First-principles data

Crystal & Symmetry & Case & Functional & Remark & Result \\
\hline
HfZrO4 (HZO) & Pc & (La_{Zr}–Al_{Hf}) defect complex, polar orthorhombic phase, Hf and Zr in alternate (001) planes, charge -1, spin 1/2, about C1 symmetry, nucleus: Zr with 7 O at 2.06 to 2.28 Å, 2.14 Å from the atom with the most spin & DD-PBE0 on HSE06 geometries & this charge is never the stable one & ⁹¹Zr nuclear quadrupole coupling constant (NQCC) 30.2 MHz; net spin within the atom's Voronoi cell -0.018 electrons \\
GaN(000-1):H & - & neutral Y atom on Ga's site, H coverage of 3/4 monolayer, surface supercell of 1.05 nm² & ωB97M-V//r2SCAN+rVV10 & r2SCAN+rVV10 missed its lab check & ΔE_seg from layer 6 to layer 2, negative when the atom prefers layer 2 -0.26 eV \\
adsorbed SiCl2 on tetragonal WSi2(112) (Si termination, 4.8 N/nm² preadsorbed) & - & 1.24 nm² surface supercell & rev-vdW-DF2 & this method missed its lab check on clean surfaces; the surface itself rearranges; the layer has a lower arrangement that the search missed & E_ads (negative if bound) -2.17 eV; shift in adsorption energy vs. the clean surface (positive if weaker) 0.03 eV \\
Cp-covered Rh(100) & - & 1.82 nm² surface supercell & rev-vdW-DF2 & a forced packing, past saturation & work function of the adsorbate-covered surface at 3.9 per nm² 3.97 eV; mean Bader partial charge summed over each adsorbate, at 3.9 adsorbates per square nanometer -0.29 e \\
HfO2 & Pca21 & Sr on Hf's site next to interstitial H, charge 0, spin 1/2, about C1 symmetry, nucleus: Hf with 7 O at 2.01 to 2.32 Å, 2.09 Å from the atom with the most spin & hybrid DFT (HSE06) & this charge is never the stable one; the electron may be partly the host's own; the isotropic part lacks core polarization & hafnium-177 hyperfine interaction tensor eigenvalue closest to zero -23.3 MHz; principal component of A(¹⁷⁷Hf) with the second-largest magnitude -24.0 MHz; largest-magnitude principal value of the ¹⁷⁷Hf hyperfine tensor -26.5 MHz \\
β-gallium oxide & C2/m & (H_{i}–Ge_{Ga}) defect complex, charge 0, on the Ga site with 4 O at 1.84 to 1.87 Å, atom: O with 1 Ge at 1.85 Å and 2 Ga at 1.87 to 2.03 Å, 1.9 Å from the defect & DFT (r2SCAN) & - & ground-state Bader charge of O -1.29 e; shift in the QTAIM atomic charge of O from its value in the defect-free crystal 0.01 e \\
LiF & Fm-3m & in tension along [111], other stresses relaxed & DFT (r2SCAN) & past the first instability in r2SCAN & length of the most stretched Li–F bond at 47.5% tensile strain 2.398 Å; length of the most stretched Li–F bond at 50% tensile strain 2.427 Å; length of the most stretched Li–F bond at 52.5% tensile strain 2.455 Å; length of the most stretched Li–F bond at 55% tensile strain 2.483 Å; length of the most stretched Li–F bond at 57.5% tensile strain 2.515 Å \\
hydroxyl-covered wurtzite-type ZnO(0001) bearing 5.6 bridge-bonded OH groups per square nanometer & - & C atom (in C4H13N2OSn; bonded to 3 H and N; one of 4 alike) of the adsorbed product of the step O-Sn(NMe2)3* + H2O → O-Sn(NMe2)2(OH)* + HNMe2 (earlier: Sn(NMe2)4 binds at O-H and loses NMe2 as HNMe2), 0.92 nm⁻² coverage & HSE06 ΔSCF on r2SCAN+rVV10 geometries & its lab check passed, but had no case like this; the slab has an unscreened polarization field; the slab's own field lowers the top's lines by roughly 0.2 eV against the substrate's; the product may have lower forms & BE(C 1s) relative to E_vac of the surface prior to adsorption (single-line experimental calibration) 288.72 eV \\
hydroxylated (001) surface of anatase TiO2 with 4.7 terminal OH groups per nm² & - & O atom (in CH3O3S; bonded to S) of the adsorbed product of the step OH* + MeSO3H → O3SMe* + H2O, 0.78 nm⁻² coverage & r2SCAN+rVV10 & the real surface's full reconstruction is left out; the product may have lower forms & length of the O–S bond 1.42 Å; height z (z = 0 at the top heavy atom of the adsorbate-free surface) 2.2 Å \\
amorphous oxide of In and Zn in the atomic ratio 1:2 & - & In atom (bonded to 6 O; 2.59 Å from the defect) at interstitial H (charge -1; as a hydroxyl; nearest metals In at 2.5 Å, In at 2.6 Å, In at 2.8 Å, In at 2.9 Å and In at 3.3 Å) & DFT (r2SCAN) & not checked against measurements; a learned potential made the glass; metals trap two of the electrons, and in HSE06 such forms are almost never as stable as charge +1; includes a lasting rearrangement of the glass; without the cell's charged background, about 0.2 eV higher per unit of positive charge; with the core hole its sign may differ & initial-state In 1s core-level binding energy shift relative to the In average in the defect-free film -0.13 eV; initial-state indium 1s core-electron binding energy minus that of the same atom without the defect 0.14 eV \\
amorphous oxide of Ga and Zn in the atomic ratio 1:5 & - & O atom (bonded to 4 Zn; 3.29 Å from the defect) at interstitial H (charge +1; as a hydroxyl; nearest metals Zn at 2.6 Å, Zn at 2.6 Å, Zn at 2.7 Å, Zn at 3.1 Å and Ga at 3.4 Å) & DFT (r2SCAN) & not checked against measurements; a learned potential made the glass; includes a lasting rearrangement of the glass; without the cell's charged background, about 0.2 eV higher per unit of positive charge; with the core hole its sign may differ & initial-state O 1s core-level binding energy shift relative to the O average in the defect-free film 0.01 eV; initial-state oxygen 1s core-electron binding energy minus that of the same atom without the defect 0.28 eV \\
amorphous mixed oxide of indium, gallium and zinc in the atomic proportions 2:1:2 & - & O atom (bonded to 3 In and 1 Zn; 3.44 Å from the defect) at interstitial H (charge -1; as a hydroxyl; nearest metals Zn at 2.5 Å, In at 2.7 Å, In at 2.8 Å, In at 3.0 Å and Zn at 3.1 Å) & DFT (r2SCAN) & such values missed their lab check; a learned potential made the glass; metals trap two of the electrons, and in HSE06 such forms are almost never as stable as charge +1; includes a lasting rearrangement of the glass & nuclear quadrupole coupling constant C_Q of ¹⁷O -2.33 MHz; asymmetry ηQ of the quadrupole coupling tensor 0.76 \\